DFT results

monoclinic ZnSiO<sub>3</sub>(110)/cubic RuSi(100) by r²SCAN+rVV10 with HSE06 band edges → valence band lineup (film measured from the substrate) -3.67 eV, conduction band lineup (film measured from the substrate) 1.18 eV